trigonal LN, Nb-site Er by DD-RSH-CAM (remark: this charge state isn't settled) => distance from the Er atom to its nearest neighbour, O (charge 0) 2.15 Å, displacement of the Er atom from the lattice site (charge 0) 0.11 Å, distance from the Er atom to its nearest neighbour, O (charge -2) 2.15 Å, displacement of the Er atom from the lattice site (charge -2) 0.05 Å
rhombohedral perovskite LAO, Al-site Er by DFT-r2SCAN => distance from the Er atom to its nearest neighbour, O (charge +1) 2.09 Å, displacement of the Er atom from the lattice site (charge +1) 0.03 Å, distance from the Er atom to its nearest neighbour, O (charge 0) 2.10 Å, displacement of the Er atom from the lattice site (charge 0) 0.00 Å